Relaxed structures from a DFT study of these cases:
- tetrakis(ethylmethylamido)hafnium adsorbed on amorphous Si3N4 with 4.3 F and 4.3 NH per nm²
- the reaction Hf(NEtMe)4 → Hf(NEtMe)3* + NEtMe* (opening one of the surface's Si-N bonds; Hf(NEtMe)4 = tetrakis(ethylmethylamido)hafnium) on amorphous Si3N4 with 4.3 F and 4.3 NH per nm²
- the reaction N-H* + Hf(NEtMe)4 → N-Hf(NEtMe)3* + HNEtMe (Hf(NEtMe)4 = tetrakis(ethylmethylamido)hafnium) on amorphous Si3N4 with 4.3 F and 4.3 NH per nm²
- the reaction F* + Hf(NEtMe)4 → NEtMe* + HfF(NEtMe)3 (Hf(NEtMe)4 = tetrakis(ethylmethylamido)hafnium) on amorphous Si3N4 with 4.3 F and 4.3 NH per nm²

They can include metastable forms and reference structures, such as a clean host or a free molecule. Learned potentials proposed many of the starting structures, and made any amorphous part.

A slab (C12F5H50HfN45Si31), relaxed in r2SCAN+rVV10 with the first 39 atoms held:
144
Lattice="10.7284 0 0 0.5929 10.8538 0 0 0 32.5" pbc="T T F"
H 2.188 4.547 6
H 5.754 2.33 6.18
H 10.494 4.26 6.169
H 3.997 7.335 6.398
H 6.981 8.052 6.418
H 3.483 2.948 6.589
H 6.258 10.457 6.727
H 5.228 4.858 6.786
Si 1.007 4.578 6.898
H 1.956 8.568 7.009
H 10.335 1.802 7.178
N 3.734 6.919 7.282
Si 5.192 1.868 7.478
N 3.711 2.662 7.536
N 8.811 6.255 7.483
H 2.967 10.382 7.474
N 5.474 0.144 7.553
H 8.732 0.884 7.606
H 11.187 8.916 7.608
N 0.959 6.191 7.706
Si 7.428 7.49 7.714
N 8.138 0.096 7.828
Si 4.791 5.75 7.882
Si 2.231 7.385 7.867
N 10.335 8.554 8.019
N 1.193 3.546 8.275
Si 10.277 6.88 8.401
N 3.258 10.443 8.433
Si 10.619 2.415 8.501
N 6.178 6.616 8.522
Si 6.696 0.455 8.708
N 6.376 2.136 8.839
Si 2.89 3.427 8.774
Si 9.291 9.658 8.783
Si 8.696 4.95 8.914
N 7.897 8.588 8.904
N 9.094 3.269 8.985
N 3.942 4.813 9.137
N 2.371 7.853 9.543
Si 2.226 0.803 9.612
N 0.516 1.113 9.606
Si 3.46 9.271 9.638
Si 7.499 3.034 9.806
N 9.799 5.975 9.796
N 7.264 4.737 9.871
N 3.072 2.267 9.999
N 4.976 8.693 10.011
Si 6.638 8.93 10.018
Si 6.403 6.189 10.2
N 7.151 10.535 10.327
N 9.746 10.386 10.371
Si 3.895 5.124 10.821
N 3.33 10.558 10.818
N 6.997 7.585 11.049
Si 10.577 0.163 11.059
Si 1.921 7.121 11.128
N 4.986 6.31 11.214
N 2.276 5.387 11.296
N 7.809 2.446 11.401
Si 10.002 5.779 11.467
Si 8.442 10.298 11.516
Si 3.665 2.487 11.613
N 4.642 3.838 11.621
Si 4.704 7.965 11.605
N 10.488 4.135 11.822
N 11.08 7.087 11.822
N 4.776 1.288 12.141
N 3.033 8.038 12.082
Si 9.436 2.762 12.214
N 0.865 9.681 12.233
Si 4.377 10.751 12.226
N 10.518 1.406 12.277
Si 1.414 4.279 12.339
N 8.839 8.837 12.363
Si 6.491 1.737 12.451
H 4.992 4.117 12.531
N 8.628 5.994 12.47
Si 7.843 7.486 12.487
N 2.232 2.776 12.569
N 5.258 9.307 12.595
Si 10.474 8.459 12.73
N 7.404 0.385 12.874
Si 2.351 9.331 13.095
Si 1.316 1.459 13.206
N 2.408 0.113 13.295
H 8.584 5.4 13.287
H 5.472 9.175 13.576
F 6.307 2.773 13.655
F 8.976 3.062 13.716
H 7.94 10.706 13.743
F 1.332 4.925 13.803
F 6.925 7.477 13.804
H 2.801 6.707 14.067
N 10.4 8.106 14.402
F 0.834 1.812 14.683
H 0.448 7.516 14.693
N 2.568 8.686 14.659
C 2.788 7.286 14.986
H 9.262 5.537 15.144
H 5.49 0.016 15.216
H 4.949 7.306 15.17
H 7.496 1.394 15.365
H 7.558 5.123 15.402
H 9.048 0.605 15.536
H 1.949 6.902 15.591
H 1.873 10.451 15.588
C 4.073 7.031 15.76
H 6.132 9.222 15.849
C 2.352 9.507 15.84
N 7.984 10.169 15.801
C 8.029 0.627 15.94
C 8.481 5.456 15.907
H 4.15 5.968 16.001
Hf 9.201 8.519 16.047
C 6.541 10.23 15.993
H 3.296 9.749 16.343
H 9.129 3.461 16.375
N 8.288 6.782 16.473
H 1.707 8.976 16.543
H 4.099 7.586 16.7
C 8.913 4.388 16.907
H 8.082 0.974 16.979
H 6.303 6.482 17.147
H 9.818 4.698 17.435
C 6.104 10.76 17.357
H 10.747 10.805 17.395
H 5.803 0.949 17.49
C 7.271 6.855 17.505
H 5.019 10.707 17.459
H 8.137 4.18 17.647
H 7.12 7.895 17.821
N 10.269 8.781 17.773
H 1.377 6.657 17.873
C 10.815 10.062 18.191
H 6.558 10.177 18.163
H 7.54 6.289 18.406
H 1.149 9.996 18.463
H 9.778 6.943 18.632
C 1.17 7.182 18.809
C 10.485 7.759 18.795
H 1.926 7.959 18.934
H 10.279 10.458 19.066
H 1.287 6.47 19.63
H 10.258 8.185 19.785

A slab (C9F5H41HfN44Si31), relaxed in r2SCAN+rVV10 with the first 39 atoms held:
131
Lattice="10.7284 0 0 0.5929 10.8538 0 0 0 32.5" pbc="T T F"
H 2.188 4.547 6
H 5.754 2.33 6.18
H 10.494 4.26 6.169
H 3.997 7.335 6.398
H 6.981 8.052 6.418
H 3.483 2.948 6.589
H 6.258 10.457 6.727
H 5.228 4.858 6.786
Si 1.007 4.578 6.898
H 1.956 8.568 7.009
H 10.335 1.802 7.178
N 3.734 6.919 7.282
Si 5.192 1.868 7.478
N 3.711 2.662 7.536
N 8.811 6.255 7.483
H 2.967 10.382 7.474
N 5.474 0.144 7.553
H 8.732 0.884 7.606
H 11.187 8.916 7.608
N 0.959 6.191 7.706
Si 7.428 7.49 7.714
N 8.138 0.096 7.828
Si 4.791 5.75 7.882
Si 2.231 7.385 7.867
N 10.335 8.554 8.019
N 1.193 3.546 8.276
Si 10.277 6.88 8.401
N 3.258 10.443 8.433
Si 10.619 2.415 8.501
N 6.178 6.616 8.522
Si 6.696 0.455 8.708
N 6.376 2.136 8.84
Si 2.89 3.427 8.774
Si 9.291 9.658 8.783
Si 8.696 4.95 8.914
N 7.897 8.588 8.904
N 9.094 3.269 8.985
N 3.942 4.813 9.137
N 2.371 7.853 9.543
Si 2.268 0.801 9.616
N 0.544 1.141 9.559
Si 3.48 9.263 9.638
Si 7.495 3.033 9.816
N 9.795 5.958 9.792
N 7.268 4.739 9.883
N 3.086 2.271 10.004
N 4.978 8.64 10.032
Si 6.638 8.916 10.037
Si 6.42 6.199 10.213
N 7.102 10.531 10.345
N 9.641 10.518 10.311
Si 3.921 5.098 10.827
N 3.427 10.569 10.808
Si 10.529 0.248 10.885
Si 1.949 7.075 11.11
N 7.061 7.579 11.069
N 5.007 6.294 11.241
N 2.292 5.341 11.276
N 7.784 2.452 11.422
Si 10.016 5.756 11.462
Si 8.427 10.33 11.513
Si 3.654 2.456 11.635
N 4.64 3.805 11.646
Si 4.678 7.945 11.638
N 0.966 9.666 11.587
N 11.092 7.06 11.745
N 10.491 4.109 11.836
N 3.02 7.997 12.15
N 4.742 1.268 12.228
Si 9.421 2.739 12.235
N 10.478 1.35 12.255
Si 1.427 4.244 12.339
Si 4.367 10.705 12.268
N 8.954 8.865 12.385
Si 6.461 1.748 12.485
N 8.7 6.022 12.533
Si 7.921 7.514 12.507
Si 10.641 8.574 12.452
N 2.203 2.707 12.569
H 4.983 4.095 12.555
N 5.273 9.272 12.615
N 7.382 0.39 12.885
Si 2.105 9.358 12.866
Si 1.267 1.394 13.206
H 8.647 5.417 13.342
N 2.917 10.837 13.314
H 5.501 9.12 13.59
F 6.309 2.773 13.696
F 8.983 3.029 13.74
F 1.414 4.936 13.776
F 7.039 7.564 13.845
H 7.927 10.734 13.754
N 0.853 8.761 13.897
F 0.793 1.763 14.673
H 9.302 0.17 15.267
H 3.357 7.721 15.257
H 10.25 5.184 15.356
H 9.511 6.787 15.399
H 4.333 9.187 15.398
H 7.678 9.824 15.614
H 6.944 0.753 15.715
C 10.042 6.039 16.011
C 3.756 8.449 15.986
Hf 0.84 8.519 15.953
H 2.682 4.941 16.2
C 7.965 10.717 16.183
H 1.247 3.932 16.35
C 9.488 10.838 16.268
H 5.498 7.222 16.357
N 0.509 6.625 16.591
N 2.641 9.127 16.631
H 9.334 5.715 16.788
N 10.143 9.667 16.83
H 3.054 0.113 16.855
H 9.141 0.877 16.865
C 1.925 4.584 16.901
C 4.704 7.711 16.926
H 7.512 10.627 17.172
C 3.036 10.262 17.439
C 1.189 5.76 17.536
H 4.166 6.951 17.495
H 5.175 8.399 17.63
H 2.418 3.983 17.67
H 2.149 10.795 17.784
H 1.901 6.371 18.1
C 9.721 9.368 18.189
H 0.459 5.376 18.268
H 8.68 9.025 18.25
H 3.616 9.969 18.322
H 10.344 8.577 18.613
H 9.819 10.253 18.835

A slab (C9F5H41HfN44Si31), relaxed in r2SCAN+rVV10 with the first 39 atoms held:
131
Lattice="10.7284 0 0 0.5929 10.8538 0 0 0 32.5" pbc="T T F"
H 2.188 4.547 6
H 5.754 2.33 6.18
H 10.494 4.26 6.169
H 3.997 7.335 6.398
H 6.981 8.052 6.418
H 3.483 2.948 6.589
H 6.258 10.457 6.727
H 5.228 4.858 6.786
Si 1.007 4.578 6.898
H 1.956 8.568 7.009
H 10.335 1.802 7.178
N 3.734 6.919 7.282
Si 5.192 1.868 7.478
N 3.711 2.662 7.536
N 8.811 6.255 7.483
H 2.967 10.382 7.474
N 5.474 0.144 7.553
H 8.732 0.884 7.606
H 11.187 8.916 7.608
N 0.959 6.191 7.706
Si 7.428 7.49 7.714
N 8.138 0.096 7.828
Si 4.791 5.75 7.882
Si 2.231 7.385 7.867
N 10.335 8.554 8.019
N 1.193 3.546 8.276
Si 10.277 6.88 8.401
N 3.258 10.443 8.433
Si 10.619 2.415 8.501
N 6.178 6.616 8.522
Si 6.696 0.455 8.708
N 6.376 2.136 8.84
Si 2.89 3.427 8.774
Si 9.291 9.658 8.783
Si 8.696 4.95 8.914
N 7.897 8.588 8.904
N 9.094 3.269 8.985
N 3.942 4.813 9.137
N 2.371 7.853 9.543
Si 2.269 0.801 9.615
N 0.545 1.143 9.561
Si 3.479 9.264 9.64
Si 7.495 3.033 9.816
N 9.796 5.955 9.793
N 7.268 4.739 9.883
N 3.093 2.268 9.998
N 4.977 8.642 10.036
Si 6.638 8.916 10.038
Si 6.42 6.2 10.214
N 7.101 10.531 10.345
N 9.64 10.522 10.311
Si 3.922 5.099 10.826
N 3.427 10.57 10.808
Si 10.531 0.248 10.885
Si 1.948 7.075 11.109
N 7.059 7.58 11.07
N 5.007 6.294 11.243
N 2.292 5.341 11.272
N 7.785 2.448 11.422
Si 10.013 5.755 11.465
Si 8.425 10.333 11.513
Si 3.661 2.455 11.627
N 4.645 3.805 11.641
Si 4.677 7.945 11.642
N 0.968 9.664 11.582
N 11.091 7.058 11.744
N 10.492 4.112 11.853
N 4.743 1.267 12.226
Si 9.422 2.736 12.237
N 3.018 7.995 12.151
N 10.481 1.349 12.257
Si 1.434 4.245 12.34
Si 4.365 10.705 12.27
Si 10.635 8.574 12.443
N 8.95 8.868 12.378
Si 6.46 1.749 12.487
N 8.693 6.022 12.531
Si 7.918 7.517 12.51
N 2.208 2.708 12.553
H 4.984 4.094 12.552
N 5.266 9.272 12.625
N 7.378 0.389 12.89
Si 2.104 9.355 12.868
Si 1.276 1.4 13.197
H 8.644 5.428 13.348
N 2.914 10.838 13.313
H 5.475 9.117 13.605
F 6.304 2.776 13.696
F 8.968 3.006 13.741
F 1.456 4.935 13.781
F 7.039 7.57 13.847
H 7.917 10.729 13.757
N 0.839 8.76 13.884
F 0.836 1.808 14.664
H 9.381 0.422 14.909
H 9.933 5.092 15.063
H 2.976 6.825 15.247
H 4.477 7.725 15.183
H 7.169 1.054 15.875
C 3.646 7.449 15.857
Hf 0.917 8.696 15.932
C 9.252 0.474 15.993
H 10.632 3.78 16.002
H 8.021 10.146 15.976
C 10.158 4.76 16.076
H 4.583 9.945 16.08
H 1.33 5.724 16.238
C 7.777 0.268 16.332
H 9.554 1.49 16.282
N 2.928 8.648 16.263
H 9.22 4.641 16.621
H 4.698 5.719 16.627
N 10.731 10.355 16.607
C 0.361 5.761 16.748
N 10.603 7.135 16.733
C 3.779 9.691 16.791
C 4.199 6.614 17.007
H 8.508 6.797 16.953
H 3.201 10.603 16.959
H 7.597 0.304 17.409
C 9.352 7.282 17.46
H 4.926 7.177 17.593
H 9.099 8.338 17.572
H 3.39 6.304 17.673
H 4.258 9.417 17.74
H 0.543 5.444 17.789
C 10.961 10.56 18.026
H 0.111 0.68 18.223
H 0.913 9.79 18.421
H 9.425 6.841 18.467
H 10.044 10.499 18.626

A slab (C3F4H26N42Si31), relaxed in r2SCAN+rVV10 with the first 39 atoms held:
106
Lattice="10.7284 0 0 0.5929 10.8538 0 0 0 32.5" pbc="T T F"
H 2.188 4.547 6
H 5.754 2.33 6.18
H 10.494 4.26 6.169
H 3.997 7.335 6.398
H 6.981 8.052 6.418
H 3.483 2.948 6.589
H 6.258 10.457 6.727
H 5.228 4.858 6.786
Si 1.007 4.578 6.898
H 1.956 8.568 7.009
H 10.335 1.802 7.178
N 3.734 6.919 7.282
Si 5.192 1.868 7.478
N 3.711 2.662 7.536
N 8.811 6.255 7.483
H 2.967 10.382 7.474
N 5.474 0.144 7.553
H 8.732 0.884 7.606
H 11.187 8.916 7.608
N 0.959 6.191 7.706
Si 7.428 7.49 7.714
N 8.138 0.096 7.828
Si 4.791 5.75 7.882
Si 2.231 7.385 7.867
N 10.335 8.554 8.019
N 1.193 3.546 8.276
Si 10.277 6.88 8.401
N 3.258 10.443 8.433
Si 10.619 2.415 8.501
N 6.178 6.616 8.522
Si 6.696 0.455 8.708
N 6.376 2.136 8.84
Si 2.89 3.427 8.774
Si 9.291 9.658 8.783
Si 8.696 4.95 8.914
N 7.897 8.588 8.904
N 9.094 3.269 8.985
N 3.942 4.813 9.137
N 2.371 7.853 9.543
Si 2.261 0.796 9.616
N 0.537 1.135 9.563
Si 3.487 9.26 9.635
Si 7.495 3.039 9.811
N 9.801 5.955 9.784
N 7.266 4.743 9.872
N 3.08 2.268 10
N 4.984 8.635 10.02
Si 6.645 8.913 10.05
Si 6.431 6.208 10.217
N 9.641 10.493 10.32
N 7.105 10.532 10.36
Si 3.928 5.097 10.824
N 3.421 10.563 10.808
Si 10.518 0.25 10.894
Si 1.96 7.071 11.109
N 7.058 7.585 11.099
N 5.012 6.289 11.238
N 2.302 5.34 11.283
N 7.785 2.477 11.419
Si 10.015 5.753 11.447
Si 8.424 10.293 11.529
Si 3.651 2.457 11.626
N 4.643 3.801 11.641
Si 4.704 7.944 11.634
N 0.955 9.68 11.633
N 11.1 7.049 11.745
N 10.503 4.111 11.828
N 3.034 7.996 12.143
N 4.745 1.273 12.209
Si 9.422 2.757 12.221
N 10.465 1.358 12.256
Si 1.431 4.246 12.343
Si 4.368 10.713 12.265
Si 10.637 8.556 12.446
N 8.958 8.846 12.407
Si 6.459 1.749 12.462
N 8.684 5.986 12.49
N 2.204 2.709 12.568
H 4.968 4.084 12.559
Si 7.9 7.494 12.586
N 5.256 9.286 12.602
N 7.319 0.348 12.878
Si 2.134 9.359 12.859
Si 1.263 1.399 13.206
H 8.713 5.413 13.324
N 2.921 10.848 13.313
H 5.648 9.151 13.522
F 6.324 2.755 13.693
F 8.976 3.033 13.729
H 6.267 5.568 13.666
H 7.785 0.225 13.764
F 1.408 4.936 13.785
N 0.873 8.767 13.886
N 7.038 7.482 14.067
C 6.405 6.244 14.51
H 1.001 8.046 14.582
F 0.787 1.782 14.666
H 7.375 9.443 14.69
H 5.417 6.447 14.94
C 7.233 8.457 15.138
H 6.998 5.709 15.262
H 9.347 8.199 15.499
H 6.307 8.508 15.727
C 8.41 8.151 16.056
H 8.321 7.16 16.504
H 8.465 8.88 16.867

A molecule (C9FH24HfN3), relaxed in r2SCAN+rVV10:
38
C9FH24HfN3
F 1.932 1.022 -2.011
Hf 0.927 0.278 -0.535
C 0.803 0.919 2.972
C 2.1 0.289 2.503
N 2.108 0.015 1.083
C 3.346 -0.624 0.661
H -0.049 0.274 2.743
H 0.634 1.879 2.482
H 0.828 1.083 4.05
H 2.945 0.946 2.763
H 2.271 -0.65 3.055
H 4.225 0.004 0.858
H 3.339 -0.828 -0.419
H 3.499 -1.588 1.166
C -3.039 1.594 -0.781
C -2.013 1.155 0.261
N -0.639 1.469 -0.085
C -0.344 2.892 -0.09
H -2.808 1.153 -1.753
H -3.057 2.678 -0.897
H -4.041 1.276 -0.488
H -2.261 1.617 1.23
H -2.085 0.073 0.404
H 0.726 3.062 -0.259
H -0.597 3.357 0.875
H -0.876 3.44 -0.877
C -1.931 -2.016 -2.234
C -0.47 -1.58 -2.291
N 0.201 -1.549 -0.997
C 0.357 -2.848 -0.38
H -2.388 -1.953 -3.223
H -2.496 -1.379 -1.552
H -2.024 -3.048 -1.893
H -0.423 -0.572 -2.732
H 0.08 -2.234 -2.986
H 0.835 -3.563 -1.066
H -0.6 -3.284 -0.068
H 0.982 -2.761 0.51

A slab (C3F4H26N42Si31), relaxed in r2SCAN+rVV10 with the first 39 atoms held:
106
Lattice="10.7284 0 0 0.5929 10.8538 0 0 0 32.5" pbc="T T F"
H 2.188 4.547 6
H 5.754 2.33 6.18
H 10.494 4.26 6.169
H 3.997 7.335 6.398
H 6.981 8.052 6.418
H 3.483 2.948 6.589
H 6.258 10.457 6.727
H 5.228 4.858 6.786
Si 1.007 4.578 6.898
H 1.956 8.568 7.009
H 10.335 1.802 7.178
N 3.734 6.919 7.282
Si 5.192 1.868 7.478
N 3.711 2.662 7.536
N 8.811 6.255 7.483
H 2.967 10.382 7.474
N 5.474 0.144 7.553
H 8.732 0.884 7.606
H 11.187 8.916 7.608
N 0.959 6.191 7.706
Si 7.428 7.49 7.714
N 8.138 0.096 7.828
Si 4.791 5.75 7.882
Si 2.231 7.385 7.867
N 10.335 8.554 8.019
N 1.193 3.546 8.276
Si 10.277 6.88 8.401
N 3.258 10.443 8.433
Si 10.619 2.415 8.501
N 6.178 6.616 8.522
Si 6.696 0.455 8.708
N 6.376 2.136 8.84
Si 2.89 3.427 8.774
Si 9.291 9.658 8.783
Si 8.696 4.95 8.914
N 7.897 8.588 8.904
N 9.094 3.269 8.985
N 3.942 4.813 9.137
N 2.371 7.853 9.543
Si 2.271 0.797 9.619
N 0.547 1.143 9.562
Si 3.486 9.261 9.635
Si 7.493 3.038 9.815
N 9.795 5.961 9.786
N 7.269 4.746 9.88
N 3.087 2.27 10.003
N 4.984 8.63 9.995
Si 6.638 8.923 10.043
Si 6.423 6.208 10.219
N 9.649 10.516 10.305
N 7.109 10.536 10.353
Si 3.925 5.089 10.823
N 3.435 10.564 10.809
Si 10.528 0.257 10.887
Si 1.97 7.068 11.106
N 7.012 7.606 11.132
N 5.001 6.288 11.225
N 2.302 5.335 11.283
N 7.782 2.466 11.422
Si 10.017 5.754 11.449
Si 8.437 10.307 11.512
Si 3.653 2.456 11.632
N 4.648 3.799 11.644
Si 4.716 7.951 11.622
N 0.973 9.683 11.61
N 11.111 7.043 11.742
N 10.498 4.112 11.829
N 3.042 8.001 12.131
N 4.745 1.273 12.221
Si 9.42 2.753 12.224
N 10.465 1.357 12.254
Si 1.428 4.247 12.344
N 8.99 8.85 12.344
Si 4.372 10.711 12.279
Si 10.659 8.561 12.418
Si 6.458 1.741 12.471
N 8.684 6.005 12.493
N 2.203 2.711 12.568
H 4.987 4.084 12.555
Si 7.926 7.525 12.575
N 5.225 9.277 12.626
N 7.312 0.331 12.873
Si 2.143 9.363 12.85
Si 1.261 1.402 13.206
N 2.323 0.002 13.31
H 8.675 5.417 13.316
H 5.932 9.196 13.351
H 5.651 6.266 13.644
F 6.331 2.746 13.703
F 8.977 3.034 13.731
H 7.691 0.135 13.787
F 1.398 4.938 13.785
N 0.871 8.78 13.869
N 7.139 7.686 14.095
C 6.151 6.696 14.513
H 0.991 8.066 14.574
F 0.781 1.788 14.664
H 8.436 9.137 14.836
H 6.591 5.863 15.074
H 5.385 7.165 15.142
C 7.847 8.304 15.222
H 9.534 6.942 15.318
H 7.099 8.724 15.907
C 8.776 7.364 15.984
H 8.237 6.537 16.447
H 9.291 7.908 16.777
